DFT results

MgZnO2 (Pmc21), As on Mg's site, an ordered alloy
functional: r2SCAN with HSE06 band edges
remark: an unsure finite-size correction; the host's gap may be too narrow
(+3/+1) CTL above the VBM: 1.80 eV
(+3/+1) CTL below the CBM: 2.07 eV